With HSE, we obtain for Sr16AcBi8Sc7O48 in #2 an average volume per atom of 14.0 A^3/atom.